Calculated properties

| Crystal | Symmetry | Theory | Remark | ΔE_mix vs. Pmmn SnCdSSe and Pmmn SnCdSTe [meV per atom] |
|---|---|---|---|---|
| ordered SnCdSTe0.75Se0.25 | Fmm2, #42 | DFT (PBEsol) | doubtful: the cell and its end members may not have kept one structure | 3.219 |
| ordered SnCdSTe0.25Se0.75 | Fmm2, #42 | DFT-LDA | doubtful: it includes the strain energy of another functional's geometry | 10.43 |